Task: estimate the HISS result for an oxygen vacancy (V_O) in wurtzite beryllium oxide (space group P6_3mc) (net spin 0 μB at charge 0 and 1 μB at charge -1) (remark: one charge is never the lowest (negative U); this method missed its lab check).
Answer: transition level above valence band (0/-1) 9.38 eV and transition level below conduction band (0/-1) 1.46 eV

Task: estimate the r2SCAN result for amorphous TiO2 with one added Ni atom (mean over cells' lowest sites) (remark: not checked against measurements; a learned potential made the glass).
Answer: transition level above valence band (+3/+2) 0.78 eV

Task: estimate the HSE06 result for a platinum atom occupying a silicon lattice site (Pt_Si) in silicon carbodiimide nitride (space group Aea2) (remark: spin-orbit coupling matters here, and is left out; less sure for a partly filled d or f shell; the host's gap may be too narrow).
Answer: transition level above valence band (+1/0) 0.62 eV, transition level below conduction band (+1/0) 5.16 eV, transition level above valence band (0/-1) 2.17 eV, transition level below conduction band (0/-1) 3.62 eV, transition level above valence band (-1/-2) 3.51 eV and transition level below conduction band (-1/-2) 2.28 eV

Task: estimate the DD-r2SCAN result for a vanadium atom occupying a silicon lattice site in 4H-silicon carbide (in its lowest form at each charge) (remark: not checked against measurements).
Answer: transition level above valence band (0/-1) 2.07 eV, pressure coefficient of the transition level's height above the valence band (0/-1) 16 meV/GPa and pressure coefficient of the transition level's depth below the conduction band (0/-1) -13 meV/GPa

Q: What does G0W0 from r2SCAN + r2SCAN relaxation energies give for interstitial Pt in HfZrO4 (space group Cmmm) (remark: a lower state may be missing; spin-orbit coupling matters here, and is left out; less sure for a partly filled d or f shell; the carriers may be the host's own; a charge may not be stable; the host's gap may be too narrow; not converged with the cell's size; not checked against measurements)?
A: The transition level above valence band (-2/-4) is 5.16 eV.

Task: estimate the DD-r2SCAN result for an aluminum atom occupying a silicon lattice site (Al_Si) in zirconium silicate (space group I4_1/amd) (net spin 2 μB at charge +1 and 1 μB at charge 0) (remark: the same atoms are lower as another defect).
Answer: transition level above valence band (+1/0) 0.92 eV and transition level below conduction band (+1/0) 6.76 eV

Q: What does HSE06 give for an argon interstitial defect (Ar_i) in α-gallium oxide (remark: the carriers may be the host's own; a lower state may be missing; the guest may have taken a host atom's site; the host's gap may be too narrow; this method missed its lab check)?
A: The transition level above valence band (+4/+2) is 1.07 eV and the transition level below conduction band (+4/+2) is 3.56 eV.

Q: What does HSE06 give for Ge on Al's site next to a vacancy of Al in alpha-Al2O3 (space group R-3c) (in its lowest form at each charge) (remark: the spin is unsure; not checked against measurements)?
A: The transition level above valence band (0/-1) is 1.35 eV, the pressure coefficient of the transition level's height above the valence band (0/-1) is 0 meV/GPa and the pressure coefficient of the transition level's depth below the conduction band (0/-1) is 51 meV/GPa.

Q: What does HSE06 give for the silicon–niobium complex (Si_Hf–Nb_Hf) in monoclinic hafnium oxide (in its lowest form at each charge) (remark: its two charges lie on unlike sites or axes; not checked against measurements)?
A: The transition level above valence band (0/-1) is 4.43 eV, the pressure coefficient of the transition level's height above the valence band (0/-1) is -20 meV/GPa and the pressure coefficient of the transition level's depth below the conduction band (0/-1) is 21 meV/GPa.

Q: What does DD-RSH-CAM give for a rhodium atom occupying an indium lattice site (Rh_In) in indium antimonide (remark: an unsure finite-size correction; spin-orbit coupling matters here, and is left out; less sure for a partly filled d or f shell; a charge may not be stable; this method missed its lab check)?
A: The transition level above valence band (0/-1) is 0.43 eV and the transition level below conduction band (0/-1) is 0.01 eV.

Task: estimate the r2SCAN result for the carbon–boron complex (C_N–B_Si) in β-silicon nitride (space group P6_3/m) (on the N site with 3 Si neighbours at a mean 1.73 Å, net spin 0 μB at charge 0 and 1 μB at charge -1) (remark: this method missed its lab check).
Answer: transition level above valence band (0/-1) 0.90 eV and transition level below conduction band (0/-1) 4.09 eV

Task: estimate the DD-RSH-CAM result for a carbon atom occupying a selenium lattice site (C_Se) in cristobalite-like germanium diselenide (space group I-42d) (remark: a charge may not be stable).
Answer: transition level above valence band (+2/+1) 0.24 eV and transition level below conduction band (+2/+1) 2.61 eV

Task: estimate the HISS result for a chromium atom occupying an aluminum lattice site (Cr_Al) in aluminum arsenide (net spin 2 μB at charge +1 and 3 μB at charge 0) (remark: may be a broken-symmetry spin state; this method missed its lab check).
Answer: transition level above valence band (+1/0) 0.33 eV and transition level below conduction band (+1/0) 2.05 eV

Q: What does HISS give for C on O's site in rutile SnO2 (space group P42/mnm) (net spin 1 μB at charge +5 and 0 μB at charge +4, in a metastable form at charge +4) (remark: it has rearranged away from the named sites; one charge is never the lowest (negative U); the same atoms are lower as another defect; an unsure charge correction; this method missed its lab check)?
A: The transition level above valence band (+5/+4) is 2.07 eV and the transition level below conduction band (+5/+4) is 1.98 eV.

Q: What does G0W0 from r2SCAN + r2SCAN relaxation energies give for B on Zn's site in Zn4SeS3 (space group P-43m) (an ordered alloy) (remark: the host's gap may be too narrow; not converged with the cell's size; not checked against measurements)?
A: The transition level above valence band (+1/-1) is 3.19 eV.

Q: What does DD-RSH-CAM give for Ge on Te's site in zinc-blende CdTe (space group F-43m) (remark: spin-orbit coupling matters here, and is left out; a charge may not be stable)?
A: The transition level above valence band (+4/+2) is 0.22 eV and the transition level below conduction band (+4/+2) is 1.75 eV.